Computed values

Compound  Symmetry  Method  Remark  Thermal expansion coefficient along the c axis at 300 K [10⁻⁶/K]
RuCoSi2  P4/mmm  PBEsol  doubtful  3.725